Task: estimate the r2SCAN meta-GGA result for VCr<sub>8</sub> (1 0 0) [I4/mmm, No. 139] (8.5 Å thick).
Answer: vacuum work function 4.32 eV

Q: What does r²SCAN+rVV10 give for the neutral cobalt vacancy (V<sub>Co</sub>) in Hf<sub>3</sub>Co [Cmcm, No. 63] (24-atom host supercell, Co-rich regime)?
A: The formation energy is 1.42 eV.